Computed values

Q: What does DFT (r2SCAN) give for the (114) surface of Ca4Cd3Pb [I4/mmm]?
A: The work function φ is 3.2 eV.

Task: estimate the r²SCAN+U result for Sr2Ti6O13 [C2/m].
Answer: max. atomic moment 0.47 μ_B, volume magnetization μ_0M 0.00 T and E(lowest non-FM order) − E(FM) -59 meV per magnetic atom

Task: estimate the r²SCAN+DMFT at 600 K with a fixed double counting result for Co3FeZr2 [R-3m].
Answer: T_vis of a 10 nm metal film from DMFT 14 %, paramagnetic gap from the DMFT optics calculation 0.0 eV, DMFT optical conductivity integrated up to 0.5 eV, normalized to the band-structure value 96 %, DMFT absorption coefficient at 5000 nm 28.2 per μm, DMFT-calculated reflectivity R at λ = 5000 nm 84 % and solar-weighted absorptance of a smooth, flat surface from dynamical mean-field theory 32.4 %

Q: What does TASK give for GaSiO3 [P-31m]?
A: The theoretical smallest vertical gap minus fundamental gap at the TASK level is 0.00 eV.

Q: What does DFT (r2SCAN) give for Al3Tb2Ge4 [Cmce]?
A: The formation energy is -0.5 eV atom⁻¹.

Task: estimate the DFT (r2SCAN) result for the (22-1) surface of MgBe2S3 [Cc].
Answer: surface energy 0.8 J/m2

Task: estimate the G0W0@r²SCAN result for Sc3RhC4 [C2/m].
Answer: inelastic lifetime τ of 2 eV electrons in the G0W0 approximation 6.7 fs, inelastic mean free path of electrons at 2 eV from one-shot GW 1.88 nm, inelastic mean free path of electrons at 5 eV from one-shot GW 0.4 nm, inelastic lifetime τ of 2 eV holes in the G0W0 approximation 5.5 fs and hole IMFP at 2 eV (G0W0) 1.9 nm

Task: estimate the hybrid DFT (HSE06) result for Ta2Bi4O11 [P-1].
Answer: theoretical E_g^dir 4.14 eV, density 9.16 g/cc and decomposition energy (negative if stable) -1 meV/atom
As measured, Ta2Bi4O11 (phase not stated) has a density of 9.306 g/cm³ (from XRD lattice parameters).

Task: estimate the DFT (r2SCAN) result for CaMgZn4 [F-43m].
Answer: volume per atom 18 Å^3/atom

Q: What does DFT (r2SCAN) give for SnAgTb [P63mc]?
A: The volume per atom is 24 Å^3/atom.

Q: What does DFT (r2SCAN) give for CoLaN3 [P4mm] (NM calculation)?
A: The formation energy is -0.1 eV atom⁻¹.

Task: estimate the hybrid DFT (HSE06) result for digallium tritelluride [Cc].
Answer: lattice contribution to the thermal conductivity at 300 K, maximum over all directions (Boltzmann transport, HSE06) 3.55 W m-1 K-1

Q: What does DFT (r2SCAN) give for Cu3Sc3Te8 [R-3m]?
A: The G is 13 GPa and the Young modulus is 36 GPa.

Q: What does strained cells' stresses (r²SCAN) give for Na2UTeO7 [Imma] (temperature: 900, bands: hse06, carriers: electrons, doping: 19)?
A: The longitudinal modulus used as AMSET input is 127 GPa.

Task: estimate the r²SCAN, for the best-conducting or the mean polarisation result for Sc4PtGa3 [Im-3m] (remark: above a zero of ε1 at 0.51 eV that is too damped to count).
Answer: first plasmon energy E_p (best-conducting or mean polarisation) 14.05 eV

Task: estimate the PBEsol+U, on the structure from r²SCAN+U result for delafossite CuFeO2 [R-3m].
Answer: optical dielectric constant 10.00

Q: What does DFT (r2SCAN) give for Cu6SnMoS8 [F-43m]?
A: The bulk modulus B_0 is 64 GPa.

Task: estimate the DFT (r2SCAN) result for the (110) AuCdCuSiSe4 surface [I-4].
Answer: surface energy 0.4 J/m2

Q: What does DFT (r2SCAN) give for AuMgCa [Pnma]?
A: The density is 6.15 g/cc, the decomposition energy (negative if stable) is -46 meV/atom, the cohesive energy (E_coh) is 3.09 eV atom⁻¹ and the density of states at the Fermi energy is 0.47 per eV per atom.

Q: What does DFT (r2SCAN) give for the (001) V3Ti surface [P4/nmm]?
A: The work function φ is 3.7 eV.

Task: estimate the r²SCAN+rVV10 result for ordered ZnSe0.25S0.75 [Pmm2].
Answer: theoretical energy band gap 2.4 eV

Q: What does Boltzmann equation in r²SCAN give for forsterite (magnesium orthosilicate) [Pnma]?
A: The relative coherence contribution to the lattice thermal conductivity at 300 K (BTE, r2SCAN) is 4.81 %, the worst-direction phonon thermal conductivity k_ph at 300 K (Boltzmann transport, r2SCAN) is 6.55 W m-1 K-1, the mean ratio of phonon line width to phonon frequency at 300 K (DFT-BTE, r2SCAN) is 1.19 % and the r2SCAN direction-averaged lattice thermal conductivity κ_L at 300 K is 10.84 W m-1 K-1.
Experimentally, Mg2SiO4 (Pnma) has a thermal conductivity of 5.12 W/(m K) (forsterite, average over directions).

Q: What does r²SCAN0 give for BeZn3Te4 [I-42m]?
A: The volume per atom is 27 Å^3/atom.

Q: What does DFT (r2SCAN) give for the (101) CuNi2Zr2 surface [Immm] (NM calculation)?
A: The surface energy is 2.0 J/m2.